DFT results

Crystal; Space group; Theory; Result
Mn2VAl; P4/mmm; r2SCAN; "logarithmic derivative of the magnetic moment with respect to volume 0.96; hydrostatic bulk modulus 108 GPa"
Ag3AuO2; R-3m; r2SCAN; "shortest Au–O bond length 2.00 Å; shortest Ag–O bond length 2.09 Å"
PaMo2O8 (protactinium molybdenum oxide); Cm; HSE06; largest absolute integrated magnetization in any Mo atomic sphere 0.38 Bohr magnetons
Sc3Cu2Al4; C2/m; r2SCAN; "shear modulus μ 62.7 GPa; Young's modulus (Y) 153 GPa; ν 0.22; calculated density 3.93 g/cm^3; hydrostatic bulk modulus 87.9 GPa; Ranganathan–Ostoja-Starzewski anisotropy index 0.43"
intermetallic YScCuAl; F-43m; r2SCAN; "real part of the dielectric function at 633 nm -0.64; imaginary relative permittivity (2nk) at 633 nm 16"
NbAuGaAl; Pmmm; r2SCAN; computed band-gap energy (incl. SOC) 0.00 eV
CsNiPaTe3 (cesium nickel protactinium telluride); P21/m; r2SCAN+rVV10; "magnitude of the Ni quadrupole coupling constant 18.9 MHz; frequency of the uppermost Ni NQR line 9.93 MHz"
CaLa2MgRu; P4/mmm; r2SCAN; "V_zz at the Ru nucleus -17.1 ×10²¹ V/m²; asymmetry parameter of the electric field gradient at Ru 0.00; magnitude of the Ru quadrupole coupling constant 190 MHz; frequency of the uppermost Ru NQR line 57.0 MHz"